Calculations on the gas-phase dissociative ionization e⁻ + SiH2(NEtMe) → SiH2⁺ + NEtMe + 2 e⁻ with ωB97M-V//ωB97X-D3(BJ) (remark: not checked against measurements) yield a thermochemical threshold energy at 0 K of 11.86 eV.

With GGA-PBEsol, we obtain for α-Ta3Ge (r2SCAN structure) a product ρλ of resistivity and mean free path (constant mean free path, along a) of 31.4 ×10⁻¹⁶ Ω m², a product ρλ of resistivity and mean free path (constant mean free path, along c) of 42.9 ×10⁻¹⁶ Ω m² and a product ρλ of resistivity and mean free path (constant mean free path, from the conductivity's mean over directions) of 34.5 ×10⁻¹⁶ Ω m².

Calculations on CoCp(CO) adsorbed on Co(0001) with rev-vdW-DF2 (remark: this method missed its lab check) yield a formation energy (against Co(s), CH4(g), H2O(g) and H2(g)) of 5.93 eV.

With RPBE//rev-vdW-DF2, we obtain for the reaction cyclo[CH2CH2CH2CH2CH2CH2]* → cyclo[CH2CH2CH2CH2CH2CH]* + H* on Si-terminated C54-TiSi2(111) (remark: the reactant is unbound in this method, so this means little) an activation barrier from the adsorbed reactant of 1.71 eV.

Calculations on L12 CuAu3 (r2SCAN structure) with HSE06 + Boltzmann transport with a constant relaxation time (remark: the same calculation in r2SCAN missed its lab check on Hall coefficients for a constant mean free path) yield an ordinary weak-field Hall coefficient at 295 K (negative if electron-like) of -0.510 ×10⁻¹⁰ m³/C.

Calculations on the reaction C3H9OSi* + H2 → C3H10OSi + H* at a full inhibitor layer of (dimethylamino)trimethylsilane (bound by SiMe3(NMe2) + H* → SiC3H9* + C2H7N; 2.7 per nm²) on amorphous Al2O3 with 7.2 OH/nm² (1.11 nm² cell) with rev-vdW-DF2//r2SCAN+rVV10 (remark: r2SCAN+rVV10 missed its lab check on layers' densities and losses; one patch of a glass that a learned potential made; the slab has a lower form) yield an activation barrier (from the adsorbed state) of 2.00 eV, a transition-state energy (relative to the separated reactants) of 1.88 eV, a reaction energy (from the separated reactants to the adsorbed products) of 1.54 eV, a reaction energy (from the separated reactants to the separated products) of 1.84 eV and a desorption energy of the gaseous product of 0.30 eV.

With HISS, we obtain for N on O's site in amorphous In-Ga oxide (In:Ga = 3:1) (at an O site originally bonded to Ga at 2.01 Å, In at 2.07 Å, In at 2.08 Å, In at 2.28 Å) (remark: a learned potential made the glass; not checked against measurements, and a related check on crystals missed; one site in one model) a transition level below conduction band (+1/-1) of 1.09 eV and a transition level above valence band (+1/-1) of 2.06 eV.

With rev-vdW-DF2, we obtain for SiBrCH3 on Si-terminated NbSi2(10-12) (remark: this method missed its lab check) a formation energy (against CH4(g), SiH4(g), HBr(g) and H2(g)) of -1.27 eV.

Calculations on silicon nitride Si-N hydrolysis (aqueous, H2PO4⁻-assisted, cluster model Si(NHSiH3)2(NH2)-NH2) (3 further explicit waters, etchant at 1 mol/L, associative path) with ωB97M-V/SMD//B3LYP-D4 (remark: this method missed its lab check; ωB97M-V's Si-N barriers are far below those from measured etch rates) yield a gas-phase electronic part of the Gibbs energy barrier at 25 °C of 35.1 kJ/mol, a continuum solvation part of the Gibbs energy barrier at 25 °C of 13.5 kJ/mol, a zero-point part of the Gibbs energy barrier at 25 °C of -1.7 kJ/mol, a thermal enthalpy part of the Gibbs energy barrier at 25 °C of -2.7 kJ/mol and an entropic (-TΔS) part of the Gibbs energy barrier at 25 °C of 6.1 kJ/mol.

With HSE06 (partly with r2SCAN force constants) + T-matrix and Boltzmann transport, we obtain for the point defect Fe(Ge) in zinc-blende GeSi (ordered model, charge -1, 1 unpaired electron, no free-carrier scattering, 1e20 defects/cm³) (remark: the same calculation in r2SCAN missed its lab check on dopants that give free carriers; leaves out scattering by the defect's spin or reorientation; rough, as its electronic state depends on the k-points; the real, disordered material conducts heat much less well) a mean phonon-defect scattering rate from the mass change alone (0.5 THz) of 0.00050 ns⁻¹, a mean phonon-defect scattering rate from the mass change alone (1 THz) of 0.0085 ns⁻¹, a mean phonon-defect scattering rate from the mass change alone (1.5 THz) of 0.048 ns⁻¹, a mean phonon-defect scattering rate from the mass change alone (2 THz) of 0.19 ns⁻¹, a mean phonon-defect scattering rate from the mass change alone (3 THz) of 2.6 ns⁻¹ and a mean phonon-defect scattering rate from the mass change alone (4 THz) of 6.7 ns⁻¹.

Calculations on La,Nb co-doped antipolar orthorhombic Pbca HfO2 with 6.25% La and 6.25% Nb on the cation sites (stress-free, one quasi-random Hf28La2Nb2O64 cell) with DFT-LDA (remark: not checked against measurements) yield an energy relative to the polar Pca21 phase of -16.8 meV per formula unit.

Calculations on the point defect V(Ga) in cubic gallium monoarsenide (charge -2, spin 1/2, about C3v symmetry, nucleus: Ga with 4 As at 2.45 to 2.46 Å, 4.73 Å from the atom with the most spin, mean of 3 alike) with HSE (remark: sensitive to the k-mesh) yield a net spin on the atom (in its Voronoi cell) of -0.001 electrons, a net s spin on the atom (in its PAW sphere) of -0.001 electrons, a net p spin on the atom (in its PAW sphere) of -0.002 electrons and a net d spin on the atom (in its PAW sphere) of 0.001 electrons.

With r2SCAN+rVV10//rev-vdW-DF2, we obtain for the reaction Co(iPr-dad)2(g) + Si2H6(g) → CoSi2(s) + 8/3 CH3CCH(g) + 2 CH3CN(g) + C2H4(g) + 2 HCN(g) + 23/3 H2(g) (iPr-dad: 1,4-diisopropyl-1,4-diazabutadiene) (remark: this method missed its lab check, putting depositions too far uphill) an electronic reaction energy of 12.01 eV, a reaction free energy with each gas at 1 bar (200 °C) of 0.94 eV, a reaction free energy with each gas at 1 bar (300 °C) of -1.00 eV and a reaction free energy with each gas at 1 bar (400 °C) of -2.94 eV.

Calculations on the gas-phase ion-pair formation e⁻ + InMeF → InMe⁺ + F⁻ + e⁻ with ωB97M-V//ωB97X-D3(BJ) (remark: not checked against measurements) yield a thermochemical threshold energy at 0 K of 7.71 eV.

Calculations on the gas-phase reaction BH2(SiH3) → BH + SiH4 with ωB97M-V//PBE0-D3(BJ) (remark: not checked against measurements) yield a reaction enthalpy at 298 K of 320.3 kJ/mol, a Gibbs energy of reaction at 298 K and 1 bar of 289 kJ/mol, a Gibbs energy of reaction at 500 K and 1 bar of 267 kJ/mol and a Gibbs energy of reaction at 700 K and 1 bar of 246 kJ/mol.

Calculations on As on Sb's site at the intrinsic stacking fault on (111) in InSb (space group F-43m) (charge 0) with PBEsol on rescaled r2SCAN geometries (VASP) (remark: not checked against measurements) yield a segregation energy (on the site nearest the fault plane, negative if bound) of 0.011 eV and a segregation energy (on the lowest site near the fault, negative if bound) of 0.008 eV.

Calculations on a vacancy of Al in zinc-blende AlAs (space group F-43m) (in its lowest form at each charge) with r²SCAN (remark: the spin is unsure; not checked against measurements) yield an isotropic principal value of the elastic dipole (positive if it expands the crystal) (charge 0) of -2.4 eV.

Calculations on an O vacancy with added 2 H near the interface of amorphous SiO2 on amorphous InGaZnO4 (model 2) (1.8 Å into the amorphous SiO2 from interface 2) with r²SCAN (remark: one site in one model; the passivant doesn't stay bonded at the defect; its depth differs with its charge; not checked against measurements) yield a binding energy (positive if bound) relative to 2 free H atoms (Fermi level at the VBM of amorphous InGaZnO4) of 7.85 eV and a binding energy (positive if bound) relative to 2 free H atoms (Fermi level at mid-gap of amorphous InGaZnO4) of 6.34 eV.

With rev-vdW-DF2 on r2SCAN+rVV10 geometries, we obtain for the reaction Si-O + H2 → Si-H + H-O of one molecule with one Si-O bond in carbon-doped oxide (SiCOH) with one CH3 per Si (amorphous Si22C22O33H66 model) (at one 1.63 Å bond picked as typical, with the attacked Si bonded to 3 O and 1 C, and the leaving O to 2 Si at an angle of 148° to the bond) (remark: not checked against measurements; the glass is a bond-switching model) an energy of the molecule beside the bond before it reacts (relative to the free gas and the empty glass) of 0.03 eV.

Calculations on the reaction GaMe3 → GaMe2* + Me* (GaMe3 = trimethylgallium) at a full inhibitor layer of aniline (bound by aniline → C6H6N* + ½ H2; 2.6 per nm²) on pristine Mo(110) (1.54 nm² cell, gas at 10 Pa) with transition-state theory on rev-vdW-DF2//r2SCAN+rVV10 (remark: not checked against measurements; an unconfirmed saddle; its electronic state is in doubt; the inhibitors move aside, over an unknown barrier; with estimated vibrations) yield a log10 of the rate constant of the reaction from the adsorbed state in s⁻¹ (250 °C) of -9.2.

Calculations on a Si atom (bonded to 4 O, and to O of the surface) of intact adsorbed Si(OEt)4 on bare amorphous InGaZnO4 substrate (coverage 0.86 per nm²) with r2SCAN+rVV10 (remark: one small patch, and a learned potential made the glass; at best metastable, as a reacted form is lower) yield a shortest bond length Si-O of 1.64 Å, a longest bond length Si-O of 1.90 Å, a bond length Si-O (to the surface) of 1.68 Å and a height above the adsorbate-free surface's top heavy atom of 0.9 Å.

With transition-state theory on r2SCAN+rVV10, we obtain for the reaction C6H6N* + NH3 → aniline + NH2* at a full inhibitor layer of aniline (bound by aniline → C6H6N* + ½ H2; 5.4 per nm²) on bare Cu(111) (1.48 nm² cell, gas at 10 Pa) (remark: this method missed its lab check on layers' densities and losses; the reference surface relaxed to a lower form) a Arrhenius activation energy of the reaction from the adsorbed state (250 °C) of 0.79 eV, a log10 of the prefactor of the reaction from the adsorbed state in s⁻¹ (250 °C) of 14.3, a log10 of the rate constant of the reaction from the adsorbed state in s⁻¹ (250 °C) of 6.6, a log10 of the reverse rate constant in s⁻¹ (250 °C) of 4.1, a Arrhenius activation energy of desorption of the gaseous product (250 °C) of 0.57 eV and a log10 of the prefactor of desorption of the gaseous product in s⁻¹ (250 °C) of 17.6.

With rev-vdW-DF2, we obtain for Al(CH3)2F on Al-terminated Al3Ta(110) a shortest bond from adsorbate Al to surface Al of 2.63 Å, a shortest bond from adsorbate Al to surface Ta of 2.83 Å, a shortest bond from adsorbate C to surface Al of 2.18 Å, a shortest bond from adsorbate F to surface Al of 1.87 Å, a longest Al-C bond length within the adsorbate of 2.22 Å and a Al-F bond length within the adsorbate of 1.88 Å.

With r2SCAN ΔSCF on r2SCAN+rVV10 geometries, we obtain for an F atom (bonded to Si, and to Al of the surface; one of 2 alike) of intact adsorbed SiF4 on bare (10-10) face of AlN (coverage 1.08 per nm²) (remark: not checked against measurements; at best metastable, as a reacted form is lower; less sure, as electrons probably drifted into a level that the hole pulls down) a core-level F 1s binding-energy shift (relative to F bonded to Si in gaseous SiF4) of 0.00 eV and a final-state (screening) part of the F 1s shift (relative to F bonded to Si in gaseous SiF4) of -2.04 eV.

Calculations on the reaction CH3CCH2* → CH2CCH2* + H* on Al/Ir-terminated IrAl(110) with RPBE//rev-vdW-DF2 yield an activation barrier from the adsorbed reactant of 0.89 eV.

With ωB97M-V//ωB97X-D3(BJ), we obtain for the gas-phase dissociative electron attachment e⁻ + InMe(AsH3) → In(AsH3) + CH3⁻ (remark: not checked against measurements) a thermochemical threshold energy at 0 K of 2.31 eV.

With r²SCAN, we obtain for an In atom (bonded to 6 O; 3.46 Å from the defect) at interstitial H (charge +1; as a hydroxyl; nearest metals Ga at 2.6 Å, In at 2.6 Å, Ga at 2.7 Å, In at 2.8 Å and In at 3.0 Å) in amorphous In-Ga-Zn oxide (In:Ga:Zn = 2:3:1) (remark: not checked against measurements; a learned potential made the glass; without the cell's charged background, about 0.2 eV higher per unit of positive charge; with the core hole its sign may differ) an initial-state In 1s binding-energy shift (relative to its element's mean in the defect-free film) of -0.15 eV and an initial-state In 1s binding-energy shift (relative to the same atom without the defect) of 0.19 eV.

Calculations on hydroxylated anatase TiO2(001), with 4.7 terminal OH per nm², after replacing 1.6 OH per nm² by Cl (1.28 nm² cell) with RPBE//r2SCAN+rVV10 yield a shift of the vacuum level from the unmodified surface (against the potential deep in the slab) of 0.48 eV.

With r2SCAN+rVV10, we obtain for O-adsorbed Ru(10-10) (θ = 13.1 O/nm², initially adsorbate-free surface) (0.92 nm² cell) (remark: r2SCAN+rVV10's magnetism here may be an artefact) a number of broken back bonds in the cell of 0.0.

Calculations on thermal atomic layer deposition of TaSi2 from Ta(CH3)3Cl2 followed by Si2H6 on the Si-terminated TaSi2(10-12) surface (doses: 10 Pa for 2 s then 100 Pa for 10 s, with 5 s purges) with a mean-field microkinetic model on rev-vdW-DF2 (worse than guessing on published processes) (remark: this model missed its lab check; the model has no sink for the precursor's carbon, so any that stays limits growth; saturation is unsure, as dense layers rebuild the surface; no growth of TaSi2, with solid SiC favoured; that may be false, as this functional puts deposition too far uphill) yield a net Si growth per cycle (300 °C) of 0.00 atoms/nm² and a net Ta growth per cycle (300 °C) of 0.00 atoms/nm².

With harmonic transition-state theory on r2SCAN+rVV10//rev-vdW-DF2, we obtain for *HCHO → *HCO + *H over Ni(111) (remark: the same calculation in rev-vdW-DF2 missed its lab check on barriers) a log10 of the forward rate constant in s⁻¹ (200 °C) of 10.2, a log10 of the forward rate constant in s⁻¹ (300 °C) of 10.8, a log10 of the forward rate constant in s⁻¹ (400 °C) of 11.2, a log10 of the backward rate constant in s⁻¹ (300 °C, per site at unit coverages) of 7.4 and a log10 of the reaction probability per collision from the gas (300 °C) of 0.0.

Calculations on the gas-phase reaction MnCp(C2H4)(CO)2 → MnCp(CO)2 + C2H4 with r2SCAN-D4//PBE0-D3(BJ) (remark: this method missed its lab check; a ground state's spin is unsure) yield a bond dissociation enthalpy at 298 K of 146.0 kJ/mol.